Computed values

With r2SCAN, we obtain for NaSn4As3 (space group No. 166) a bulk modulus of 41 GPa.